First-principles data

Q: What does PBE0-D3(BJ)//ωB97X-D3(BJ) give for the gas-phase ion-pair formation e⁻ + C2H5Br → CH3CHBr⁺ + H⁻ + e⁻ (parent molecule: bromoethane) (remark: not checked against measurements)?
A: The thermochemical threshold at 0 K is 11.22 eV.

Task: estimate the B2GP-PLYP-D3(BJ)//ωB97X-D3(BJ) result for the SiH3O⁻ + AlH fragmentation channel in DEA to gaseous AlH(OSiH3) (remark: not checked against measurements).
Answer: thermochemical threshold at 0 K 1.22 eV

Task: estimate the r2SCAN-D4//ωB97X-D3(BJ) result for the Sc⁺ + H⁻ ion-pair channel in gas-phase electron–ScH collisions (remark: not checked against measurements; a ground state's spin is unsure; an electronic state is unsure).
Answer: thermochemical threshold at 0 K 8.01 eV

Task: estimate the r2SCAN-D4//ωB97X-D3(BJ) result for the gas-phase ion-pair formation e⁻ + CoCp(CO)(PH3) → Co(CO)(PH3)⁺ + Cp⁻ + e⁻ (remark: not checked against measurements).
Answer: thermochemical threshold at 0 K 8.37 eV

Q: What does ωB97M-V//ωB97X-D3(BJ) give for the gas-phase dissociative electron attachment e⁻ + PdCp(NH2) → PdCp⁻ (rearranged) + NH2 (remark: not checked against measurements)?
A: The thermochemical threshold at 0 K is 0.86 eV.

Task: estimate the r2SCAN-D4//ωB97X-D3(BJ) result for the gas-phase dissociative ionization e⁻ + HfCl3(NMe2) → HfCl2(NMe2)⁺ + Cl + 2 e⁻ (remark: not checked against measurements).
Answer: thermochemical threshold at 0 K 12.12 eV

Q: What does PBE0-D3(BJ)//ωB97X-D3(BJ) give for the gas-phase dissociative electron attachment e⁻ + AlCl2(OMe) → AlCl2⁻ + OCH3 (remark: not checked against measurements)?
A: The thermochemical threshold at 0 K is 2.30 eV.

Task: estimate the ωB97M-V//ωB97X-D3(BJ) result for the gas-phase EI fragmentation InF2Br + e⁻ → [InFBr]⁺ + F + 2e⁻ (remark: not checked against measurements).
Answer: thermochemical threshold at 0 K 12.73 eV

Q: What does PBE0-D3(BJ)//ωB97X-D3(BJ) give for the gas-phase dissociative ionization e⁻ + GeH2(OMe2) → GeH(OMe2) + H⁺ + 2 e⁻ (remark: not checked against measurements)?
A: The thermochemical threshold at 0 K is 16.52 eV.

Q: What does PBE0-D3(BJ)//ωB97X-D3(BJ) give for the gas-phase dissociative electron attachment e⁻ + SiHMe(OEt)2 → SiH(OEt)2⁻ + CH3 (remark: not checked against measurements)?
A: The thermochemical threshold at 0 K is 2.69 eV.

Q: What does ωB97M-V//ωB97X-D3(BJ) give for the gas-phase dissociative electron attachment e⁻ + nPrNH2 → CH3CH2CHNH2 + H⁻ (parent molecule: propylamine) (remark: not checked against measurements)?
A: The thermochemical threshold at 0 K is 3.08 eV.

Task: estimate the B2GP-PLYP-D3(BJ)//ωB97X-D3(BJ) result for the gas-phase dissociative ionization e⁻ + Ir(EtCp)(CO)2 → Ir(CO)2 + EtCp⁺ + 2 e⁻ (remark: not checked against measurements; a ground state's spin is unsure).
Answer: thermochemical threshold at 0 K 12.25 eV

Q: What does B2GP-PLYP-D3(BJ)//ωB97X-D3(BJ) give for the electron-induced dipolar dissociation of gaseous RuOCl3 into Cl⁻ and RuOCl2⁺ (remark: not checked against measurements; spin-contaminated)?
A: The thermochemical threshold at 0 K is 8.76 eV.

Task: estimate the B2GP-PLYP-D3(BJ)//ωB97X-D3(BJ) result for the gas-phase dissociative electron attachment e⁻ + GeF2Cl → GeF2 + Cl⁻ (remark: not checked against measurements).
Answer: thermochemical threshold at 0 K -1.91 eV

Task: estimate the ωB97M-V//ωB97X-D3(BJ) result for the gas-phase dissociative ionization e⁻ + HOCl → OH⁺ + Cl + 2 e⁻ (remark: not checked against measurements).
Answer: thermochemical threshold at 0 K 15.35 eV

Q: What does PBE0-D3(BJ)//ωB97X-D3(BJ) give for the gas-phase dissociative electron attachment e⁻ + In(SiH3)2 → In(SiH3) + SiH3⁻ (remark: not checked against measurements)?
A: The thermochemical threshold at 0 K is -0.02 eV.